BLYP run on Mg4RhAu2Ag in R-3m finished: density of electronic states g(E) within roughly 0.4 eV on either side of the Fermi level = 0.330 states/eV per atom